Computed values

Compound & Symmetry & Method & Remark & Result \\
\hline
MgNiN & P42/mmc & r²SCAN & - & ΔHf -0.40 eV/atom \\
Ba2PdHO2 & Immm & r2SCAN+rVV10 & - & elastic shear modulus 43 GPa; E-modulus 111 GPa \\
tetragonal CrNa3O4 & #111 & r²SCAN & the magnetic order is undecided & magnetization M 0.12 μB/atom \\
chalcopyrite As2BeSn & - & r2SCAN+rVV10 & - & D_calc 5.24 g cm⁻³; decomposition energy ΔEd (compound minus competing phases) -77 meV/atom; cohesion energy 3.62 eV/atom \\